DFT results

According to r2SCAN meta-GGA, gallium arsenide (GaAs) (F-43m) (in shear on (111) along [1-10], other stresses relaxed) has a bond distance r_Ga–As (bond with the largest elongation, shear strain 0%) of 2.455 Å, a bond distance r_Ga–As (bond with the largest elongation, shear strain 1.4%) of 2.455 Å, a bond distance r_Ga–As (bond with the largest elongation, shear strain 3.5%) of 2.457 Å, a bond distance r_Ga–As (bond with the largest elongation, shear strain 7%) of 2.461 Å, a bond distance r_Ga–As (bond with the largest elongation, shear strain 10.5%) of 2.467 Å and a bond distance r_Ga–As (bond with the largest elongation, shear strain 14%) of 2.477 Å.